Computed values

amorphous SiO₂ with one OH group per six Si atoms (Si₃₆O₇₅H₆ model), reaction Si-OH + NH3 → Si-NH2 + H2O of one molecule with one Si-OH bond, at one 1.61 Å bond picked as typical, with the attacked Si bonded to 4 O, and the leaving O to 1 H and 1 Si at an angle of 123° to the bond | PBE0-D3(BJ) on r2SCAN+rVV10 geometries (remark: the glass is a bond-switching model) | calculated electronic gap of the cell at k = 0 before the gas molecule enters: 8.20 eV | calculated Γ–Γ gap of the periodic cell at the reactant-complex geometry: 7.06 eV | calculated band gap Eg at Γ for the transition structure: 7.02 eV | calculated product-state energy gap of the cell at the Gamma point: 6.63 eV
amorphous phase of SiO₂, reaction Si-O + H2S → Si-SH + H-O of one molecule with one Si-O bond, at one 1.62 Å bond picked as typical, with the attacked Si bonded to 4 O, and the leaving O to 2 Si at an angle of 128° to the bond | PBE0-D3(BJ) on r2SCAN+rVV10 geometries (remark: a learned potential made the glass) | calculated electronic gap of the cell at k = 0 before the gas molecule enters: 8.25 eV | calculated Γ–Γ gap of the periodic cell at the reactant-complex geometry: 6.12 eV | calculated band gap Eg at Γ for the transition structure: 6.74 eV | calculated product-state energy gap of the cell at the Gamma point: 6.50 eV
hydrogenated a-SiC containing 42 atom % H (Si₄₀C₄₄H₆₀ supercell), reaction Si-C + H2O → Si-OH + H-C of one molecule with one Si-C bond, at one 1.88 Å bond picked as typical, with the attacked Si bonded to 4 C, and the leaving C to 2 H and 2 Si at angles of 107°, 108° and 111° to the bond | PBE0-D3(BJ) on r2SCAN+rVV10 geometries (remark: the glass is a bond-switching model) | calculated electronic gap of the cell at k = 0 before the gas molecule enters: 4.32 eV | calculated Γ–Γ gap of the periodic cell at the reactant-complex geometry: 4.32 eV | calculated band gap Eg at Γ for the transition structure: 4.33 eV | calculated product-state energy gap of the cell at the Gamma point: 4.37 eV
amorphous SiCN:H with a hydrogen content of 39 at.% (simulation cell Si₃₆N₂₂C₂₈H₅₄), reaction Si-N + H2 → Si-H + H-N of one molecule with one Si-N bond, at one 1.77 Å bond picked as typical, with the attacked Si bonded to 1 N and 3 C, and the leaving N to 3 Si at angles of 113° and 119° to the bond | PBE0-D3(BJ) on r2SCAN+rVV10 geometries (remark: the glass is a bond-switching model) | calculated electronic gap of the cell at k = 0 before the gas molecule enters: 5.49 eV | calculated Γ–Γ gap of the periodic cell at the reactant-complex geometry: 5.61 eV | calculated product-state energy gap of the cell at the Gamma point: 5.48 eV
fluorosilicate glass (SiOF) with 7 atomic percent fluorine (model composition Si₃₆F₈O₆₈), reaction Si-O + H2 → Si-H + H-O of one molecule with one Si-O bond, at one 1.62 Å bond picked as typical, with the attacked Si bonded to 4 O, and the leaving O to 2 Si at an angle of 150° to the bond | PBE0-D3(BJ) on r2SCAN+rVV10 geometries (remark: the glass is a bond-switching model) | calculated electronic gap of the cell at k = 0 before the gas molecule enters: 8.47 eV | calculated Γ–Γ gap of the periodic cell at the reactant-complex geometry: 8.51 eV | calculated band gap Eg at Γ for the transition structure: 7.46 eV | calculated product-state energy gap of the cell at the Gamma point: 8.18 eV
amorphous SiOCN containing 11 atomic percent hydrogen (modeled as Si₄₀O₄₀N₁₈C₁₀H₁₄), reaction Si-O + H2O → Si-OH + H-O of one molecule with one Si-O bond, at one 1.63 Å bond picked as typical, with the attacked Si bonded to 2 O, 1 N and 1 C, and the leaving O to 2 Si at an angle of 126° to the bond | PBE0-D3(BJ) on r2SCAN+rVV10 geometries (remark: the glass is a bond-switching model; the attacked bond doesn't fully break) | calculated band gap Eg at Γ for the transition structure: 6.44 eV | calculated product-state energy gap of the cell at the Gamma point: 6.28 eV
amorphous phase of ZrSiO₄, reaction Si-O + H2O → Si-OH + H-O of one molecule with one Si-O bond, at one 1.67 Å bond picked for a low transition state, with the attacked Si bonded to 4 O, and the leaving O to 1 Si and 2 Zr at angles of 98° and 105° to the bond | PBE0-D3(BJ) on r2SCAN+rVV10 geometries (remark: a learned potential made the glass) | calculated electronic gap of the cell at k = 0 before the gas molecule enters: 6.26 eV | calculated Γ–Γ gap of the periodic cell at the reactant-complex geometry: 6.10 eV | calculated band gap Eg at Γ for the transition structure: 6.09 eV | calculated product-state energy gap of the cell at the Gamma point: 6.20 eV
hydrogenated amorphous silicon nitride (SiN:H) with 20% H (modelled as Si44N62H26), reaction Si-N + NH3 → Si-NH2 + H-N of one molecule with one Si-N bond, at one 1.72 Å bond picked as typical, with the attacked Si bonded to 4 N, and the leaving N to 3 Si at angles of 123° and 147° to the bond | PBE0-D3(BJ) on r2SCAN+rVV10 geometries (remark: the glass is a bond-switching model) | calculated electronic gap of the cell at k = 0 before the gas molecule enters: 6.19 eV | calculated Γ–Γ gap of the periodic cell at the reactant-complex geometry: 6.20 eV
porous methylated silica glass (SiCOH) containing two CH3 groups per three Si (modeled by Si₂₇C₁₈O₄₅H₅₄), reaction Si-O + HF → Si-F + H-O of one molecule with one Si-O bond, at one 1.62 Å bond picked for a low transition state, with the attacked Si bonded to 3 O and 1 C, and the leaving O to 2 Si at an angle of 136° to the bond | PBE0-D3(BJ) on r2SCAN+rVV10 geometries (remark: the glass is a bond-switching model) | calculated electronic gap of the cell at k = 0 before the gas molecule enters: 7.70 eV | calculated Γ–Γ gap of the periodic cell at the reactant-complex geometry: 7.78 eV | calculated product-state energy gap of the cell at the Gamma point: 7.51 eV
phosphosilicate glass (PSG) with P:Si = 1:8 (Si₃₂P₄O₇₄ model), reaction Si-O + NH3 → Si-NH2 + H-O of one molecule with one Si-O bond, at one 1.63 Å bond picked for a low transition state and for a low product, with the attacked Si bonded to 4 O, and the leaving O to 1 P and 1 Si at an angle of 155° to the bond | PBE0-D3(BJ) on r2SCAN+rVV10 geometries (remark: the glass is a bond-switching model; a higher saddle may lie on the way) | calculated band gap Eg at Γ for the transition structure: 7.39 eV
amorphous Si₄₄O₆₆ cell representing SiOₓ at x = 1.5, reaction Si-Si + NH3 → Si-NH2 + H-Si of one molecule with one Si-Si bond, at one 2.34 Å bond picked as typical, with the attacked Si bonded to 2 O and 2 Si, and the leaving Si to 4 Si at angles of 96°, 97° and 104° to the bond | PBE0-D3(BJ) on r2SCAN+rVV10 geometries (remark: the glass is a bond-switching model; the highest of 2 saddles) | calculated band gap Eg at Γ for the transition structure: 3.36 eV
amorphous phase of La₂O₃, reaction La-O + HF → La-F + H-O of one molecule with one La-O bond, at one 2.48 Å bond picked as typical, with the attacked La bonded to 7 O, and the leaving O to 4 La at angles of 93°, 98° and 103° to the bond | PBE0-D3(BJ) on r2SCAN+rVV10 geometries (remark: a learned potential made the glass) | calculated electronic gap of the cell at k = 0 before the gas molecule enters: 5.51 eV
amorphous phase of As₂Se₃, reaction As-Se + H2O → As-OH + H-Se of one molecule with one As-Se bond, at one 2.4 Å bond picked for a low transition state and for a low product, with the attacked As bonded to 3 Se, and the leaving Se to 2 As at an angle of 86° to the bond | r2SCAN+rVV10 (remark: a learned potential made the glass) | calculated electronic gap of the cell at k = 0 before the gas molecule enters: 1.42 eV | calculated Γ–Γ gap of the periodic cell at the reactant-complex geometry: 1.28 eV
amorphous phase of LaAlO₃, reaction La-O + HF → La-F + H-O of one molecule with one La-O bond, at one 2.59 Å bond picked as typical, with the attacked La bonded to 7 O, and the leaving O to 1 Al and 3 La at angles of 92°, 99° and 102° to the bond | PBE0-D3(BJ) on r2SCAN+rVV10 geometries (remark: a learned potential made the glass; the molecule falls apart with no barrier) | calculated product-state energy gap of the cell at the Gamma point: 6.07 eV
amorphous SiBCN containing 8 atomic percent hydrogen (modeled as Si₂₈B₂₄N₅₄C₈H₁₀), reaction B-N + H2 → B-H + H-N of one molecule with one B-N bond, at one 1.4 Å bond picked as typical, with the attacked B bonded to 2 N and 1 C, and the leaving N to 1 H, 1 B and 1 Si at angles of 120° and 123° to the bond | PBE0-D3(BJ) on r2SCAN+rVV10 geometries (remark: the glass is a bond-switching model; this glass's gap and easiest reactions may be those of defects) | calculated electronic gap of the cell at k = 0 before the gas molecule enters: 4.09 eV | calculated Γ–Γ gap of the periodic cell at the reactant-complex geometry: 4.08 eV
borophosphosilicate glass with three B and two P to 14 Si (modelled as Si28B6P4O75), reaction P-O + H2O → P-OH + H-O of one molecule with one P-O bond, at one 1.57 Å bond picked as typical, with the attacked P bonded to 4 O, and the leaving O to 1 P and 1 Si at an angle of 127° to the bond | PBE0-D3(BJ) on r2SCAN+rVV10 geometries (remark: the glass is a bond-switching model; the highest of 3 saddles; the H passes by way of another atom; a higher saddle may lie on the way) | calculated band gap Eg at Γ for the transition structure: 7.20 eV
amorphous phase of HfO₂, reaction Hf-O + CH3OH → Hf-OCH3 + H-O of one molecule with one Hf-O bond, at one 2.17 Å bond picked as typical, with the attacked Hf bonded to 7 O, and the leaving O to 4 Hf at angles of 101°, 106° and 130° to the bond | PBE0-D3(BJ) on r2SCAN+rVV10 geometries (remark: a learned potential made the glass) | calculated electronic gap of the cell at k = 0 before the gas molecule enters: 6.33 eV | calculated Γ–Γ gap of the periodic cell at the reactant-complex geometry: 6.25 eV
amorphous La2Si2O7, reaction Si-O + H2O → Si-OH + H-O of one molecule with one Si-O bond, at one 1.59 Å bond picked for a low transition state, with the attacked Si bonded to 4 O, and the leaving O to 1 Si and 2 La at angles of 105° and 141° to the bond | PBE0-D3(BJ) on r2SCAN+rVV10 geometries (remark: a learned potential made the glass) | calculated electronic gap of the cell at k = 0 before the gas molecule enters: 6.96 eV | calculated Γ–Γ gap of the periodic cell at the reactant-complex geometry: 6.91 eV
sp²-bonded a-BN, reaction B-N + NH3 → B-NH2 + H-N of one molecule with one B-N bond, at one 1.51 Å bond picked for a low transition state and for a low product, with the attacked B bonded to 3 N, and the leaving N to 3 B at angles of 105° and 135° to the bond | PBE0-D3(BJ) on r2SCAN+rVV10 geometries (remark: the glass is a bond-switching model) | calculated electronic gap of the cell at k = 0 before the gas molecule enters: 4.25 eV | calculated product-state energy gap of the cell at the Gamma point: 4.34 eV
amorphous phase of ZrO₂, reaction Zr-O + H2O → Zr-OH + H-O of one molecule with one Zr-O bond, at one 2.05 Å bond picked as typical, with the attacked Zr bonded to 6 O, and the leaving O to 3 Zr at angles of 99° and 125° to the bond | PBE0-D3(BJ) on r2SCAN+rVV10 geometries (remark: a learned potential made the glass) | calculated electronic gap of the cell at k = 0 before the gas molecule enters: 5.81 eV | calculated Γ–Γ gap of the periodic cell at the reactant-complex geometry: 5.79 eV
amorphous phase of Al₂SiO₅, reaction Al-O + H2O → Al-OH + H-O of one molecule with one Al-O bond, at one 1.87 Å bond picked as typical, with the attacked Al bonded to 5 O, and the leaving O to 4 Al at angles of 84°, 123° and 138° to the bond | PBE0-D3(BJ) on r2SCAN+rVV10 geometries (remark: a learned potential made the glass) | calculated electronic gap of the cell at k = 0 before the gas molecule enters: 6.47 eV | calculated Γ–Γ gap of the periodic cell at the reactant-complex geometry: 6.42 eV | calculated product-state energy gap of the cell at the Gamma point: 6.46 eV
amorphous phase of InGaZnO₄, reaction Zn-O + H2O → Zn-OH + H-O of one molecule with one Zn-O bond, at one 2.06 Å bond picked as typical, with the attacked Zn bonded to 5 O, and the leaving O to 1 Ga, 1 Zn and 2 In at angles of 95°, 104° and 125° to the bond | PBE0-D3(BJ) on r2SCAN+rVV10 geometries (remark: a learned potential made the glass; the molecule falls apart with no barrier) | calculated product-state energy gap of the cell at the Gamma point: 3.12 eV
organosilicate glass (SiCOH) with one methyl group to three Si (modelled as Si30C10O55H30), reaction Si-O + HF → Si-F + H-O of one molecule with one Si-O bond, at one 1.6 Å bond picked as typical, with the attacked Si bonded to 4 O, and the leaving O to 2 Si at an angle of 164° to the bond | PBE0-D3(BJ) on r2SCAN+rVV10 geometries (remark: the glass is a bond-switching model; the highest of 2 saddles; a higher saddle may lie on the way) | calculated band gap Eg at Γ for the transition structure: 8.05 eV
amorphous phase of Al₂O₃, reaction Al-O + H2O → Al-OH + H-O of one molecule with one Al-O bond, at one 1.83 Å bond picked for a low transition state and for a low product, with the attacked Al bonded to 5 O, and the leaving O to 3 Al at angles of 118° and 148° to the bond | PBE0-D3(BJ) on r2SCAN+rVV10 geometries (remark: a learned potential made the glass) | calculated electronic gap of the cell at k = 0 before the gas molecule enters: 6.23 eV | calculated Γ–Γ gap of the periodic cell at the reactant-complex geometry: 6.41 eV | calculated band gap Eg at Γ for the transition structure: 6.40 eV | calculated product-state energy gap of the cell at the Gamma point: 6.40 eV
amorphous phase of HfAl₂O₅, reaction Al-O + HF → Al-F + H-O of one molecule with one Al-O bond, at one 1.82 Å bond picked as typical, with the attacked Al bonded to 5 O, and the leaving O to 3 Al at angles of 98° and 132° to the bond | PBE0-D3(BJ) on r2SCAN+rVV10 geometries (remark: a learned potential made the glass) | calculated electronic gap of the cell at k = 0 before the gas molecule enters: 6.57 eV
amorphous phase of Zr₂Al₂O₇, reaction Al-O + HF → Al-F + H-O of one molecule with one Al-O bond, at one 1.85 Å bond picked as typical, with the attacked Al bonded to 6 O, and the leaving O to 2 Al and 1 Zr at angles of 111° and 114° to the bond | PBE0-D3(BJ) on r2SCAN+rVV10 geometries (remark: a learned potential made the glass) | calculated electronic gap of the cell at k = 0 before the gas molecule enters: 6.20 eV
amorphous silicon oxycarbide with 9% C and no H (modelled as Si42C10O64), reaction Si-O + HF → Si-F + H-O of one molecule with one Si-O bond, at one 1.63 Å bond picked as typical, with the attacked Si bonded to 4 O, and the leaving O to 2 Si at an angle of 134° to the bond | r2SCAN+rVV10 (remark: the glass is a bond-switching model) | calculated electronic gap of the cell at k = 0 before the gas molecule enters: 5.45 eV | calculated Γ–Γ gap of the periodic cell at the reactant-complex geometry: 5.47 eV
amorphous phase of HfSiO₄, reaction Si-O + H2 → Si-H + H-O of one molecule with one Si-O bond, at one 1.65 Å bond picked as typical, with the attacked Si bonded to 4 O, and the leaving O to 1 Si and 2 Hf at angles of 95° and 127° to the bond | PBE0-D3(BJ) on r2SCAN+rVV10 geometries (remark: a learned potential made the glass; a higher saddle may lie on the way) | calculated band gap Eg at Γ for the transition structure: 6.61 eV
hydrogenated a-C containing 36 atom % H (C₉₆H₅₄ supercell), reaction C=C + HF → C(F)-CH of one molecule with one C=C bond, at one 1.35 Å bond picked as typical, with the attacked C bonded to 3 C, and the double bond's other C to 1 H and 2 C at angles of 120° and 124° to the bond | PBE0-D3(BJ) on r2SCAN+rVV10 geometries (remark: the glass is a bond-switching model) | calculated electronic gap of the cell at k = 0 before the gas molecule enters: 3.67 eV | calculated Γ–Γ gap of the periodic cell at the reactant-complex geometry: 3.67 eV | calculated band gap Eg at Γ for the transition structure: 2.68 eV | calculated product-state energy gap of the cell at the Gamma point: 3.77 eV
amorphous phase of CaMgSi₂O₆, reaction Mg-O + H2O → Mg-OH + H-O of one molecule with one Mg-O bond, at one 2.02 Å bond picked for a low transition state and for a low product, with the attacked Mg bonded to 5 O, and the leaving O to 1 Si, 1 Mg and 1 Ca at angles of 88° and 118° to the bond | r2SCAN+rVV10 (remark: a learned potential made the glass; the attacked bond doesn't fully break) | calculated band gap Eg at Γ for the transition structure: 4.66 eV | calculated product-state energy gap of the cell at the Gamma point: 4.67 eV
amorphous Al3O3N, reaction Al-N + H2O → Al-OH + H-N of one molecule with one Al-N bond, at one 1.89 Å bond picked as typical, with the attacked Al bonded to 2 O and 2 N, and the leaving N to 4 Al at angles of 95°, 105° and 127° to the bond | PBE0-D3(BJ) on r2SCAN+rVV10 geometries (remark: a learned potential made the glass) | calculated electronic gap of the cell at k = 0 before the gas molecule enters: 5.47 eV
amorphous phase of GeS₂, reaction Ge-S + H2O → Ge-OH + H-S of one molecule with one Ge-S bond, at one 2.22 Å bond picked as typical, with the attacked Ge bonded to 4 S, and the leaving S to 2 Ge at an angle of 100° to the bond | PBE0-D3(BJ) on r2SCAN+rVV10 geometries (remark: a learned potential made the glass) | calculated electronic gap of the cell at k = 0 before the gas molecule enters: 2.79 eV | calculated Γ–Γ gap of the periodic cell at the reactant-complex geometry: 2.82 eV | calculated product-state energy gap of the cell at the Gamma point: 2.88 eV